1. (110) AuRbC2 surface (P4/mmm), 12.6 Å film: HSE EA 2.34 eV
2. (11-20) TiCaSb2 surface (R3m), 4.0 Å film: GGA-PBEsol EA 3.96 eV
3. ZnTe (F-43m), (110) surface, 4.3 Å film: optB86b-vdW EA 3.19 eV; vs measured: ZnTe (F-43m): electron affinity 3.5 eV (300 K)
4. ordered Hf0.75Ti0.25SSe, tellurium replacing sulfur (site 4 of 4) in a sheet, 1 in 12: r²SCAN EA 5.41 eV
5. CuBiS2 (Fdd2), (100) surface, 7.6 Å film: vdW-DF3-opt1 EA 3.57 eV
6. (11-20) NiMnF6 surface (R-3), 4.9 Å film: r²SCAN EA 7.98 eV
7. MoSeTe (Pnnm), 2D slab, 3 layers: HSEsol EA 3.90 eV
8. (0001) GaP surface (R-3m), 6.4 Å film: HSE EA 2.60 eV; vs measured: GaP (cubic, F-43m): electron affinity 3.8 eV
9. (11-20) Zn4BeS5 surface (R3m), 5.6 Å film: r2SCAN+D3(BJ)-ATM EA 3.42 eV
10. (001) monoclinic GeO2 surface, 9.6 Å film: r2SCAN+rVV10 EA 5.16 eV
11. (010) K2Se5 surface (C2/m), 12.4 Å film: DFT-LDA EA 3.83 eV
12. PtSn2Se6 (P-31m), 2D slab, 4 layers: r2SCAN+rVV10+SOC EA 4.77 eV